First-principles data

At the DFT (LDA) level, ordered Zr0.5Ti0.5Si (space group P2_1/m) (remark: doubtful: it includes the strain energy of another functional's geometry) shows a structural energy difference relative to the Pmn21 form of 16.35 meV atom⁻¹.